Relaxed structures from a DFT study of the reaction O-H* + Si2Cl6 → O-Si(SiCl3)Cl2* + HCl (first ligand exchange; SiCl3 = trichlorosilyl) on hydroxylated anatase TiO2(001), with 4.7 terminal OH per nm²

They can include metastable forms and reference structures, such as a clean host or a free molecule. Learned potentials proposed many of the starting structures, and made any amorphous part.

A slab (Cl6H12O78Si2Ti36), relaxed in r2SCAN+rVV10 with the first 63 atoms held:
134
Lattice="11.3252 0 0 0 11.3252 0 0 0 30" pbc="T T F"
H 8.209 0.358 6
H 1.219 0.565 6.51
H 5.074 3.08 6.616
O 7.602 0.597 6.709
H 11.316 2.146 6.725
O 0.296 0.587 6.818
O 3.492 0.589 6.821
H 3.692 1.567 6.768
H 7.426 2.144 6.76
O 11.254 3.138 6.787
O 4.137 3.077 6.883
O 7.269 3.125 6.881
O 0.017 5.879 7.621
O 3.733 5.895 7.627
O 7.56 5.909 7.598
O 11.28 9.149 7.622
O 3.805 9.166 7.598
O 7.571 9.197 7.658
Ti 11.31 4.165 8.206
Ti 3.755 10.856 8.22
Ti 7.536 10.867 8.233
Ti 3.772 4.221 8.28
Ti 7.527 4.213 8.252
Ti 11.322 10.812 8.269
Ti -0.001 7.499 8.414
Ti 3.772 7.538 8.405
Ti 7.549 7.511 8.417
O 5.666 11.151 8.643
O 1.909 3.917 8.657
O 9.411 4.004 8.693
O 9.453 11.131 8.65
O 5.644 4.198 8.778
O 5.663 7.532 8.775
O 9.434 7.519 8.785
O 1.884 7.566 8.78
O 1.871 10.9 8.752
O 3.765 3.738 10.233
O 7.541 3.722 10.218
O 11.323 3.737 10.187
O 7.551 11.246 10.197
O 11.315 11.25 10.237
O 3.781 11.277 10.204
O 3.774 7.502 10.328
O 7.546 7.479 10.333
O 11.324 7.494 10.337
Ti 1.874 3.714 10.639
Ti 9.431 3.734 10.633
Ti 5.655 11.305 10.639
Ti 9.438 11.298 10.65
Ti 5.659 3.75 10.664
Ti 1.887 7.501 10.727
Ti 5.658 7.518 10.728
Ti 9.437 7.509 10.728
Ti 1.89 11.271 10.658
O 1.876 1.839 11.058
O 5.665 1.846 11.059
O 9.434 1.844 11.06
O 1.883 5.615 11.093
O 5.657 5.631 11.125
O 9.435 5.617 11.103
O 1.894 9.389 11.119
O 5.66 9.404 11.093
O 9.427 9.398 11.096
O 5.654 11.298 12.626
O 9.421 11.285 12.609
O 1.889 3.727 12.671
O 5.651 3.732 12.69
O 9.428 3.727 12.685
O 1.879 7.506 12.686
O 5.662 7.522 12.695
O 9.432 7.511 12.691
O 1.896 11.293 12.652
Ti 1.887 9.413 13.037
Ti 5.658 9.417 13.029
Ti 9.43 9.408 13.026
Ti 5.653 1.844 13.109
Ti 9.421 1.838 13.08
Ti 1.89 1.858 13.099
Ti 1.883 5.603 13.113
Ti 5.658 5.594 13.115
Ti 9.437 5.586 13.121
O 3.773 9.434 13.427
O 7.544 9.447 13.426
O 11.319 9.435 13.42
O -0.001 1.827 13.499
O 7.544 1.854 13.524
O 3.78 5.645 13.546
O 3.766 1.842 13.55
O 7.536 5.646 13.558
O 11.319 5.615 13.551
O 9.44 1.429 14.974
O 5.671 1.577 15.042
O 1.885 9.379 14.984
O 5.659 9.395 14.98
O 9.431 9.411 14.979
O 1.857 1.665 15.073
O 5.653 5.756 15.127
O 9.426 5.808 15.085
O 1.894 5.87 15.055
Ti 3.771 9.418 15.345
Ti 7.545 9.415 15.344
Ti 11.319 9.401 15.335
Ti 3.777 1.423 15.537
Ti 7.555 1.386 15.497
Ti 11.322 1.375 15.451
Ti 0 6.057 15.533
Ti 3.776 6.072 15.52
Ti 7.542 6.058 15.53
O 3.778 7.747 16.115
O 7.556 7.733 16.104
O 11.307 7.754 16.1
O 0.024 11.038 16.129
O 3.751 11.037 16.139
O 7.534 11.018 16.16
O 11.005 2.546 16.834
O 3.819 2.463 16.941
O 7.744 2.478 16.869
H 3.807 3.457 17.038
H 7.622 3.463 16.995
H 0.013 4.089 17.01
O 3.619 5.023 17.027
O 0.074 5.085 17.031
O 7.596 5.028 17.063
H 10.089 2.515 17.161
H 2.832 5.169 17.574
H 8.196 5.304 17.771
Cl 9.647 7.36 18.842
Cl 1.696 7.367 18.855
Cl 1.613 3.553 19.476
Cl 9.585 3.662 19.59
Si 0.01 6.806 19.852
Si 0 4.492 20.282
Cl 11.319 7.793 21.632
Cl 0.048 4.206 22.295

A slab (Cl6H12O78Si2Ti36), relaxed in r2SCAN+rVV10 with the first 63 atoms held:
134
Lattice="11.3252 0 0 0 11.3252 0 0 0 30" pbc="T T F"
H 8.209 0.358 6
H 1.219 0.565 6.51
H 5.074 3.08 6.616
O 7.602 0.597 6.709
H 11.316 2.146 6.725
O 0.296 0.587 6.818
O 3.492 0.589 6.821
H 3.692 1.567 6.768
H 7.426 2.144 6.76
O 11.254 3.138 6.787
O 4.137 3.077 6.883
O 7.269 3.125 6.881
O 0.017 5.879 7.621
O 3.733 5.895 7.627
O 7.56 5.909 7.598
O 11.28 9.149 7.622
O 3.805 9.166 7.598
O 7.571 9.197 7.658
Ti 11.31 4.165 8.206
Ti 3.755 10.856 8.22
Ti 7.536 10.867 8.233
Ti 3.772 4.221 8.28
Ti 7.527 4.213 8.252
Ti 11.322 10.812 8.269
Ti -0.001 7.499 8.414
Ti 3.772 7.538 8.405
Ti 7.549 7.511 8.417
O 5.666 11.151 8.643
O 1.909 3.917 8.657
O 9.411 4.004 8.693
O 9.453 11.131 8.65
O 5.644 4.198 8.778
O 5.663 7.532 8.775
O 9.434 7.519 8.785
O 1.884 7.566 8.78
O 1.871 10.9 8.752
O 3.765 3.738 10.233
O 7.541 3.722 10.218
O 11.323 3.737 10.187
O 7.551 11.246 10.197
O 11.315 11.25 10.237
O 3.781 11.277 10.204
O 3.774 7.502 10.328
O 7.546 7.479 10.333
O 11.324 7.494 10.337
Ti 1.874 3.714 10.639
Ti 9.431 3.734 10.633
Ti 5.655 11.305 10.639
Ti 9.438 11.298 10.65
Ti 5.659 3.75 10.664
Ti 1.887 7.501 10.727
Ti 5.658 7.518 10.728
Ti 9.437 7.509 10.728
Ti 1.89 11.271 10.658
O 1.876 1.839 11.058
O 5.665 1.846 11.059
O 9.434 1.844 11.06
O 1.883 5.615 11.093
O 5.657 5.631 11.125
O 9.435 5.617 11.103
O 1.894 9.389 11.119
O 5.66 9.404 11.093
O 9.427 9.398 11.096
O 5.64 11.295 12.622
O 9.438 11.288 12.625
O 1.881 3.722 12.672
O 5.659 3.724 12.691
O 9.432 3.721 12.681
O 1.883 7.512 12.67
O 5.659 7.517 12.698
O 9.432 7.506 12.692
O 1.89 11.293 12.656
Ti 1.882 9.414 13.039
Ti 5.648 9.415 13.028
Ti 9.434 9.409 13.026
Ti 5.65 1.843 13.098
Ti 1.889 1.861 13.104
Ti 9.431 1.852 13.083
Ti 1.883 5.613 13.098
Ti 5.661 5.594 13.125
Ti 9.441 5.591 13.129
O 3.766 9.408 13.432
O 7.543 9.413 13.412
O 11.32 9.391 13.428
O 7.545 1.804 13.5
O 11.322 1.804 13.524
O 0.001 5.598 13.545
O 3.776 5.617 13.532
O 3.763 1.829 13.555
O 7.543 5.611 13.574
O 5.68 1.592 15.041
O 9.423 1.613 15.035
O 1.897 6.043 14.993
O 1.879 9.42 14.993
O 5.657 9.463 14.973
O 9.428 9.45 14.974
O 1.861 1.73 15.1
O 5.632 5.79 15.112
O 9.455 5.826 15.08
Ti 7.542 9.401 15.323
Ti 11.317 9.413 15.346
Ti 3.768 9.439 15.353
Ti 0.004 1.429 15.492
Ti 3.78 1.447 15.548
Ti 7.552 1.376 15.473
Ti 7.554 6.042 15.543
Ti 0.015 6.094 15.521
Ti 3.771 6.109 15.493
O 3.808 7.789 16.124
O 7.535 7.76 16.072
O 11.289 7.795 16.147
O 3.751 11.072 16.148
O 7.539 11.053 16.13
O 11.319 11.085 16.107
O 0.281 5.049 16.928
O 3.424 5.008 16.927
O 3.897 2.477 16.969
O 7.616 2.469 16.96
O 11.085 2.539 16.955
H 3.795 3.468 17.032
H 0.108 4.066 17.002
H 7.653 4.07 17.027
O 7.598 5.063 17.019
H 2.491 5.025 17.208
H 10.21 2.498 17.368
H 6.982 2.302 17.674
Cl 5.799 7.371 18.798
Cl 9.166 7.45 18.865
Cl 5.912 3.62 19.514
Cl 9.256 3.743 19.674
Si 7.475 6.898 19.846
Si 7.518 4.594 20.329
Cl 7.416 7.91 21.615
Cl 7.425 4.333 22.345

A slab (Cl6H12O78Si2Ti36), relaxed in r2SCAN+rVV10 with the first 63 atoms held:
134
Lattice="11.3252 0 0 0 11.3252 0 0 0 30" pbc="T T F"
H 8.209 0.358 6
H 1.219 0.565 6.51
H 5.074 3.08 6.616
O 7.602 0.597 6.709
H 11.316 2.146 6.725
O 0.296 0.587 6.818
O 3.492 0.589 6.821
H 3.692 1.567 6.768
H 7.426 2.144 6.76
O 11.254 3.138 6.787
O 4.137 3.077 6.883
O 7.269 3.125 6.881
O 0.017 5.879 7.621
O 3.733 5.895 7.627
O 7.56 5.909 7.598
O 11.28 9.149 7.622
O 3.805 9.166 7.598
O 7.571 9.197 7.658
Ti 11.31 4.165 8.206
Ti 3.755 10.856 8.22
Ti 7.536 10.867 8.233
Ti 3.772 4.221 8.28
Ti 7.527 4.213 8.252
Ti 11.322 10.812 8.269
Ti -0.001 7.499 8.414
Ti 3.772 7.538 8.405
Ti 7.549 7.511 8.417
O 5.666 11.151 8.643
O 1.909 3.917 8.657
O 9.411 4.004 8.693
O 9.453 11.131 8.65
O 5.644 4.198 8.778
O 5.663 7.532 8.775
O 9.434 7.519 8.785
O 1.884 7.566 8.78
O 1.871 10.9 8.752
O 3.765 3.738 10.233
O 7.541 3.722 10.218
O 11.323 3.737 10.187
O 7.551 11.246 10.197
O 11.315 11.25 10.237
O 3.781 11.277 10.204
O 3.774 7.502 10.328
O 7.546 7.479 10.333
O 11.324 7.494 10.337
Ti 1.874 3.714 10.639
Ti 9.431 3.734 10.633
Ti 5.655 11.305 10.639
Ti 9.438 11.298 10.65
Ti 5.659 3.75 10.664
Ti 1.887 7.501 10.727
Ti 5.658 7.518 10.728
Ti 9.437 7.509 10.728
Ti 1.89 11.271 10.658
O 1.876 1.839 11.058
O 5.665 1.846 11.059
O 9.434 1.844 11.06
O 1.883 5.615 11.093
O 5.657 5.631 11.125
O 9.435 5.617 11.103
O 1.894 9.389 11.119
O 5.66 9.404 11.093
O 9.427 9.398 11.096
O 5.647 11.298 12.622
O 9.436 11.286 12.614
O 1.89 3.729 12.672
O 5.65 3.73 12.689
O 9.429 3.728 12.685
O 1.889 7.506 12.68
O 5.66 7.519 12.699
O 9.428 7.511 12.688
O 1.885 11.293 12.656
Ti 1.883 9.415 13.038
Ti 5.655 9.416 13.029
Ti 9.434 9.409 13.027
Ti 5.649 1.838 13.11
Ti 9.423 1.84 13.086
Ti 1.884 1.86 13.104
Ti 1.885 5.608 13.108
Ti 5.658 5.588 13.109
Ti 9.444 5.589 13.116
O 3.769 9.434 13.426
O 11.32 9.409 13.426
O 7.545 9.455 13.418
O 7.543 1.845 13.521
O 11.324 1.832 13.512
O 7.533 5.646 13.548
O 11.324 5.621 13.542
O 3.76 1.839 13.552
O 3.788 5.645 13.55
O 9.441 1.46 14.989
O 5.665 1.558 15.034
O 1.895 5.912 15.04
O 1.883 9.361 14.987
O 5.656 9.42 14.975
O 9.433 9.408 14.977
O 1.853 1.683 15.084
O 9.432 5.822 15.07
O 5.658 5.7 15.156
Ti 3.77 9.415 15.344
Ti 7.545 9.417 15.334
Ti 11.318 9.385 15.346
Ti 3.774 1.42 15.539
Ti 7.549 1.379 15.499
Ti 11.32 1.38 15.473
Ti 7.536 6.045 15.505
Ti 0.003 6.065 15.527
Ti 3.777 6.062 15.518
O 7.534 7.727 16.049
O 3.806 7.741 16.104
O 11.298 7.756 16.148
O 0.024 11.037 16.118
O 3.737 11.035 16.139
O 7.543 11.016 16.165
O 3.842 2.456 16.947
O 7.694 2.461 16.879
O 11.012 2.499 16.912
H 3.793 3.448 17.042
H 7.611 3.448 16.998
H 0.002 4.041 17.007
O 0.091 5.037 16.97
O 3.51 5.007 17.009
O 7.75 5.029 17.051
H 10.11 2.43 17.265
H 2.628 5.071 17.404
H 8.631 5.128 17.444
Cl 5.706 7.347 18.792
Cl 9.049 7.426 18.981
Cl 5.834 3.589 19.468
Cl 9.163 3.783 19.745
Si 7.324 6.868 19.925
Si 7.368 4.553 20.372
Cl 7.212 7.886 21.682
Cl 7.246 4.264 22.382

A slab (Cl6H12O78Si2Ti36), relaxed in r2SCAN+rVV10 with the first 63 atoms held:
134
Lattice="11.3252 0 0 0 11.3252 0 0 0 30" pbc="T T F"
H 8.209 0.358 6
H 1.219 0.565 6.51
H 5.074 3.08 6.616
O 7.602 0.597 6.709
H 11.316 2.146 6.725
O 0.296 0.587 6.818
O 3.492 0.589 6.821
H 3.692 1.567 6.768
H 7.426 2.144 6.76
O 11.254 3.138 6.788
O 4.137 3.077 6.883
O 7.269 3.125 6.881
O 0.017 5.879 7.621
O 3.733 5.895 7.627
O 7.56 5.909 7.598
O 11.28 9.149 7.622
O 3.805 9.166 7.598
O 7.571 9.197 7.658
Ti 11.31 4.165 8.206
Ti 3.755 10.856 8.22
Ti 7.536 10.867 8.233
Ti 3.772 4.221 8.28
Ti 7.527 4.213 8.252
Ti 11.322 10.812 8.269
Ti -0.001 7.499 8.414
Ti 3.772 7.538 8.405
Ti 7.549 7.511 8.417
O 9.453 11.131 8.65
O 5.666 11.151 8.643
O 1.91 3.917 8.657
O 9.411 4.004 8.693
O 5.644 4.198 8.778
O 5.663 7.532 8.775
O 9.434 7.519 8.785
O 1.884 7.566 8.78
O 1.871 10.9 8.752
O 3.765 3.738 10.233
O 7.541 3.722 10.218
O 11.323 3.737 10.187
O 7.551 11.246 10.197
O 11.315 11.25 10.237
O 3.781 11.277 10.204
O 3.774 7.502 10.328
O 7.546 7.479 10.333
O 11.324 7.494 10.337
Ti 1.874 3.714 10.639
Ti 9.431 3.734 10.633
Ti 5.655 11.305 10.639
Ti 9.438 11.298 10.65
Ti 5.659 3.75 10.664
Ti 1.887 7.501 10.727
Ti 5.658 7.518 10.728
Ti 9.437 7.51 10.728
Ti 1.89 11.271 10.658
O 1.876 1.839 11.058
O 5.665 1.846 11.06
O 9.434 1.844 11.06
O 1.883 5.615 11.093
O 5.657 5.632 11.125
O 9.435 5.617 11.103
O 1.894 9.389 11.119
O 5.66 9.404 11.093
O 9.427 9.398 11.096
O 5.639 11.295 12.622
O 9.439 11.288 12.625
O 1.88 3.722 12.672
O 5.659 3.724 12.691
O 9.431 3.721 12.681
O 1.883 7.511 12.67
O 5.659 7.517 12.698
O 9.431 7.506 12.692
O 1.889 11.294 12.656
Ti 1.883 9.414 13.038
Ti 5.648 9.414 13.027
Ti 9.434 9.41 13.026
Ti 5.646 1.842 13.098
Ti 1.885 1.861 13.104
Ti 9.427 1.852 13.083
Ti 1.884 5.613 13.099
Ti 5.662 5.593 13.126
Ti 9.442 5.592 13.129
O 3.766 9.407 13.431
O 7.542 9.412 13.412
O 11.32 9.391 13.428
O 7.546 1.803 13.499
O 11.322 1.803 13.524
O 0 5.598 13.545
O 3.776 5.617 13.533
O 3.763 1.828 13.554
O 7.543 5.61 13.574
O 5.68 1.598 15.041
O 9.422 1.617 15.035
O 1.897 6.043 14.994
O 1.879 9.423 14.993
O 5.656 9.464 14.973
O 9.428 9.452 14.974
O 1.861 1.733 15.1
O 5.632 5.794 15.113
O 9.455 5.829 15.08
Ti 7.54 9.402 15.323
Ti 11.316 9.415 15.346
Ti 3.767 9.441 15.352
Ti 0.004 1.432 15.492
Ti 3.78 1.45 15.548
Ti 7.552 1.379 15.473
Ti 7.554 6.044 15.543
Ti 0.014 6.096 15.522
Ti 3.771 6.111 15.494
O 3.807 7.791 16.124
O 7.535 7.762 16.072
O 11.29 7.797 16.147
O 3.751 11.075 16.146
O 7.538 11.056 16.129
O 11.319 11.088 16.106
O 3.428 5.012 16.93
O 0.277 5.052 16.93
O 3.896 2.479 16.969
O 7.617 2.471 16.961
O 11.086 2.541 16.956
H 3.795 3.47 17.033
H 0.107 4.069 17.003
H 7.653 4.071 17.028
O 7.598 5.064 17.019
H 2.496 5.03 17.215
H 10.211 2.499 17.371
H 6.986 2.302 17.677
Cl 5.805 7.375 18.801
Cl 9.172 7.444 18.863
Cl 5.911 3.622 19.513
Cl 9.255 3.739 19.677
Si 7.481 6.898 19.847
Si 7.518 4.593 20.33
Cl 7.428 7.909 21.616
Cl 7.422 4.331 22.346

A slab (Cl5H11O78Si2Ti36), relaxed in r2SCAN+rVV10 with the first 63 atoms held:
132
Lattice="11.3252 0 0 0 11.3252 0 0 0 30" pbc="T T F"
H 8.209 0.358 6
H 1.219 0.565 6.51
H 5.074 3.08 6.616
O 7.602 0.597 6.709
H 11.316 2.146 6.725
O 0.296 0.587 6.818
O 3.492 0.589 6.821
H 3.692 1.567 6.768
H 7.426 2.144 6.76
O 11.254 3.138 6.787
O 4.137 3.077 6.883
O 7.269 3.125 6.881
O 0.017 5.879 7.621
O 3.733 5.895 7.627
O 7.56 5.909 7.598
O 11.28 9.149 7.622
O 3.805 9.166 7.598
O 7.571 9.197 7.658
Ti 11.31 4.165 8.206
Ti 3.755 10.856 8.22
Ti 7.536 10.867 8.233
Ti 3.772 4.221 8.28
Ti 7.527 4.213 8.252
Ti 11.322 10.812 8.269
Ti -0.001 7.499 8.414
Ti 3.772 7.538 8.405
Ti 7.549 7.511 8.417
O 5.666 11.151 8.643
O 1.909 3.917 8.657
O 9.411 4.004 8.693
O 9.453 11.131 8.65
O 5.644 4.198 8.778
O 5.663 7.532 8.775
O 9.434 7.519 8.785
O 1.884 7.566 8.78
O 1.871 10.9 8.752
O 3.765 3.738 10.233
O 7.541 3.722 10.218
O 11.323 3.737 10.187
O 7.551 11.246 10.197
O 11.315 11.25 10.237
O 3.781 11.277 10.204
O 3.774 7.502 10.328
O 7.546 7.479 10.333
O 11.324 7.494 10.337
Ti 1.874 3.714 10.639
Ti 9.431 3.734 10.633
Ti 5.655 11.305 10.639
Ti 9.438 11.298 10.65
Ti 5.659 3.75 10.664
Ti 1.887 7.501 10.727
Ti 5.658 7.518 10.728
Ti 9.437 7.509 10.728
Ti 1.89 11.271 10.658
O 1.876 1.839 11.058
O 5.665 1.846 11.059
O 9.434 1.844 11.06
O 1.883 5.615 11.093
O 5.657 5.631 11.125
O 9.435 5.617 11.103
O 1.894 9.389 11.119
O 5.66 9.404 11.093
O 9.427 9.398 11.096
O 5.65 11.287 12.607
O 9.445 11.294 12.64
O 1.871 3.721 12.67
O 5.667 3.722 12.694
O 9.43 3.726 12.676
O 1.896 7.508 12.673
O 5.657 7.518 12.698
O 9.42 7.508 12.685
O 1.878 11.292 12.659
Ti 1.888 9.413 13.039
Ti 5.659 9.409 13.032
Ti 9.43 9.417 13.029
Ti 5.652 1.829 13.083
Ti 1.885 1.862 13.104
Ti 9.427 1.872 13.092
Ti 1.888 5.611 13.099
Ti 5.667 5.589 13.127
Ti 9.425 5.606 13.124
O 3.771 9.415 13.435
O 7.545 9.408 13.424
O 11.322 9.356 13.428
O 3.762 1.836 13.527
O 7.558 1.808 13.507
O 11.315 1.804 13.537
O 3.777 5.614 13.534
O 11.321 5.601 13.537
O 7.537 5.618 13.574
O 5.67 1.46 14.977
O 1.894 5.995 15.004
O 1.879 9.416 14.991
O 9.437 9.424 14.975
O 5.66 9.471 14.982
O 1.878 1.75 15.092
O 9.422 1.77 15.1
O 5.632 5.795 15.115
O 9.446 5.865 15.062
Ti 7.546 9.41 15.346
Ti 11.319 9.378 15.337
Ti 3.771 9.435 15.353
Ti 3.789 1.432 15.513
Ti 7.546 1.41 15.483
Ti 11.322 1.454 15.499
Ti 0.003 6.062 15.496
Ti 3.771 6.096 15.494
Ti 7.553 6.06 15.565
O 11.314 11.113 16.02
O 3.799 7.778 16.115
O 7.531 7.782 16.128
O 11.308 7.762 16.126
O 3.732 11.071 16.142
O 7.596 11.071 16.119
O 4.075 2.494 16.904
O 7.179 2.517 16.901
O 0.188 4.969 16.884
O 3.463 4.983 16.934
H 3.875 3.471 16.991
H 0.035 4.009 17.013
O 7.616 5.06 17
H 7.548 4.07 17.07
O 11.3 2.323 17.155
H 6.246 2.504 17.184
H 2.552 4.991 17.272
Cl 1.665 10.001 18.595
Cl 9.667 9.988 18.605
Si 11.307 1.932 18.731
Si 0.001 10.975 19.274
Cl 9.641 2.721 19.592
Cl 1.653 2.753 19.568
Cl 0.01 10.904 21.308

A slab (Cl5H11O78Si2Ti36), relaxed in r2SCAN+rVV10 with the first 63 atoms held:
132
Lattice="11.3252 0 0 0 11.3252 0 0 0 30" pbc="T T F"
H 8.209 0.358 6
H 1.219 0.565 6.51
H 5.074 3.08 6.616
O 7.602 0.597 6.709
H 11.316 2.146 6.725
O 0.296 0.587 6.818
O 3.492 0.589 6.821
H 3.692 1.567 6.768
H 7.426 2.144 6.76
O 11.254 3.138 6.787
O 4.137 3.077 6.883
O 7.269 3.125 6.881
O 0.017 5.879 7.621
O 3.733 5.895 7.627
O 7.56 5.909 7.598
O 11.28 9.149 7.622
O 3.805 9.166 7.598
O 7.571 9.197 7.658
Ti 11.31 4.165 8.206
Ti 3.755 10.856 8.22
Ti 7.536 10.867 8.233
Ti 3.772 4.221 8.28
Ti 7.527 4.213 8.252
Ti 11.322 10.812 8.269
Ti -0.001 7.499 8.414
Ti 3.772 7.538 8.405
Ti 7.549 7.511 8.417
O 5.666 11.151 8.643
O 1.909 3.917 8.657
O 9.411 4.004 8.693
O 9.453 11.131 8.65
O 5.644 4.198 8.778
O 5.663 7.532 8.775
O 9.434 7.519 8.785
O 1.884 7.566 8.78
O 1.871 10.9 8.752
O 3.765 3.738 10.233
O 7.541 3.722 10.218
O 11.323 3.737 10.187
O 7.551 11.246 10.197
O 11.315 11.25 10.237
O 3.781 11.277 10.204
O 3.774 7.502 10.328
O 7.546 7.479 10.333
O 11.324 7.494 10.337
Ti 1.874 3.714 10.639
Ti 9.431 3.734 10.633
Ti 5.655 11.305 10.639
Ti 9.438 11.298 10.65
Ti 5.659 3.75 10.664
Ti 1.887 7.501 10.727
Ti 5.658 7.518 10.728
Ti 9.437 7.509 10.728
Ti 1.89 11.271 10.658
O 1.876 1.839 11.058
O 5.665 1.846 11.059
O 9.434 1.844 11.06
O 1.883 5.615 11.093
O 5.657 5.631 11.125
O 9.435 5.617 11.103
O 1.894 9.389 11.119
O 5.66 9.404 11.093
O 9.427 9.398 11.096
O 5.661 11.295 12.626
O 9.437 11.288 12.635
O 1.88 3.72 12.67
O 5.664 3.725 12.691
O 9.424 3.724 12.679
O 1.895 7.507 12.674
O 5.653 7.521 12.694
O 9.425 7.505 12.686
O 1.883 11.288 12.655
Ti 1.891 9.411 13.037
Ti 5.659 9.417 13.029
Ti 9.432 9.412 13.026
Ti 5.657 1.847 13.101
Ti 1.892 1.857 13.101
Ti 9.427 1.861 13.092
Ti 1.888 5.607 13.099
Ti 5.657 5.599 13.122
Ti 9.422 5.598 13.123
O 3.774 9.415 13.43
O 7.548 9.389 13.423
O 11.323 9.356 13.426
O 3.772 1.819 13.537
O 7.556 1.802 13.521
O 11.32 1.797 13.514
O 3.772 5.612 13.532
O 11.318 5.596 13.541
O 7.533 5.618 13.571
O 5.68 1.645 15.048
O 1.893 5.988 15.009
O 1.882 9.422 14.989
O 9.438 9.438 14.976
O 5.665 9.474 14.98
O 1.864 1.728 15.071
O 9.444 1.708 15.067
O 5.624 5.836 15.099
O 9.439 5.854 15.066
Ti 3.774 9.448 15.349
Ti 7.549 9.405 15.339
Ti 11.322 9.371 15.333
Ti 7.542 1.421 15.511
Ti 11.323 1.43 15.479
Ti 3.778 1.458 15.54
Ti 3.767 6.115 15.5
Ti 11.323 6.052 15.496
Ti 7.542 6.063 15.551
O 0.003 11.096 16.036
O 3.791 7.797 16.12
O 7.539 7.789 16.128
O 11.304 7.754 16.12
O 3.756 11.082 16.135
O 7.588 11.085 16.11
O 0.177 4.962 16.89
O 3.829 2.477 16.962
O 7.541 2.473 17.015
H 0.043 3.999 17.01
O 3.488 5.034 16.964
O 7.537 5.041 16.966
H 3.796 3.468 17.054
H 7.505 4.048 17.054
O 11.286 2.302 17.151
H 2.582 5.062 17.313
H 8.013 2.206 17.817
Cl 1.702 9.918 18.56
Cl 9.698 9.943 18.6
Si 11.323 1.869 18.707
Si 0.055 10.91 19.241
Cl 9.588 2.545 19.595
Cl 1.573 2.773 19.62
Cl 0.08 10.854 21.277

A slab (Cl5H11O78Si2Ti36), relaxed in r2SCAN+rVV10 with the first 63 atoms held:
132
Lattice="11.3252 0 0 0 11.3252 0 0 0 30" pbc="T T F"
H 8.209 0.358 6
H 1.219 0.565 6.51
H 5.074 3.08 6.616
O 7.602 0.597 6.709
H 11.316 2.146 6.725
O 0.296 0.587 6.818
O 3.492 0.589 6.821
H 3.692 1.567 6.768
H 7.426 2.144 6.76
O 11.254 3.138 6.787
O 4.137 3.077 6.883
O 7.269 3.125 6.881
O 0.017 5.879 7.621
O 3.733 5.895 7.627
O 7.56 5.909 7.598
O 11.28 9.149 7.622
O 3.805 9.166 7.598
O 7.571 9.197 7.658
Ti 11.31 4.165 8.206
Ti 3.755 10.856 8.22
Ti 7.536 10.867 8.233
Ti 3.772 4.221 8.28
Ti 7.527 4.213 8.252
Ti 11.322 10.812 8.269
Ti -0.001 7.499 8.414
Ti 3.772 7.538 8.405
Ti 7.549 7.511 8.417
O 5.666 11.151 8.643
O 1.909 3.917 8.657
O 9.411 4.004 8.693
O 9.453 11.131 8.65
O 5.644 4.198 8.778
O 5.663 7.532 8.775
O 9.434 7.519 8.785
O 1.884 7.566 8.78
O 1.871 10.9 8.752
O 3.765 3.738 10.233
O 7.541 3.722 10.218
O 11.323 3.737 10.187
O 7.551 11.246 10.197
O 11.315 11.25 10.237
O 3.781 11.277 10.204
O 3.774 7.502 10.328
O 7.546 7.479 10.333
O 11.324 7.494 10.337
Ti 1.874 3.714 10.639
Ti 9.431 3.734 10.633
Ti 5.655 11.305 10.639
Ti 9.438 11.298 10.65
Ti 5.659 3.75 10.664
Ti 1.887 7.501 10.727
Ti 5.658 7.518 10.728
Ti 9.437 7.509 10.728
Ti 1.89 11.271 10.658
O 1.876 1.839 11.058
O 5.665 1.846 11.059
O 9.434 1.844 11.06
O 1.883 5.615 11.093
O 5.657 5.631 11.125
O 9.435 5.617 11.103
O 1.894 9.389 11.119
O 5.66 9.404 11.093
O 9.427 9.398 11.096
O 5.646 11.288 12.609
O 9.442 11.294 12.637
O 1.866 3.72 12.671
O 5.667 3.72 12.694
O 9.435 3.723 12.679
O 1.897 7.51 12.667
O 5.658 7.517 12.698
O 9.425 7.507 12.687
O 1.879 11.295 12.661
Ti 1.89 9.415 13.037
Ti 5.658 9.409 13.03
Ti 9.429 9.415 13.027
Ti 5.648 1.83 13.088
Ti 1.878 1.864 13.11
Ti 9.424 1.865 13.097
Ti 1.891 5.614 13.094
Ti 5.67 5.588 13.126
Ti 9.431 5.601 13.124
O 3.771 9.411 13.431
O 7.545 9.406 13.42
O 11.322 9.362 13.42
O 3.754 1.834 13.539
O 7.553 1.807 13.508
O 0 5.602 13.535
O 3.779 5.606 13.529
O 11.314 1.797 13.553
O 7.544 5.614 13.574
O 5.666 1.474 14.987
O 1.899 6.052 14.984
O 1.882 9.408 14.989
O 9.436 9.441 14.973
O 5.66 9.471 14.977
O 9.415 1.731 15.094
O 1.868 1.765 15.114
O 5.635 5.803 15.109
O 9.456 5.856 15.069
Ti 7.544 9.407 15.342
Ti 11.32 9.39 15.328
Ti 3.774 9.434 15.352
Ti 3.783 1.435 15.525
Ti 7.543 1.398 15.487
Ti 11.323 1.449 15.521
Ti 0.012 6.082 15.49
Ti 3.772 6.106 15.485
Ti 7.557 6.058 15.56
O 0.011 11.103 16.043
O 3.812 7.785 16.122
O 7.537 7.779 16.121
O 11.298 7.78 16.134
O 3.729 11.069 16.143
O 7.576 11.06 16.126
O 4.06 2.49 16.922
O 7.221 2.508 16.916
O 0.272 4.98 16.861
O 3.432 4.98 16.9
H 3.868 3.469 16.997
H 0.055 4.033 17.001
O 7.606 5.062 16.997
H 7.558 4.071 17.072
O 11.181 2.37 17.15
H 6.302 2.482 17.238
H 2.505 4.973 17.197
Si 10.748 2.055 18.69
Cl 9.597 0.378 18.807
Cl 2.418 0.218 19.156
Cl 9.699 3.642 19.409
Cl 2.463 3.476 19.841
Si 1.355 1.764 19.949
Cl 0.915 1.371 21.894
